Calculated properties

Calculations on the SrRuFeO₆(11-20) surface [P312] (10.1 Å thin film) with DFT (PBEsol) (remark: doubtful: the cell isn't fully relaxed) yield a VBM depth below vacuum of 5.51 eV.